First-principles data

DFT-PBEsol gives Sr2Na4Se3S in Cm an average distance from S to its 7 nearest neighbors of 2.928 Å and an average distance from Se to its 7 nearest neighbors of 2.985 Å.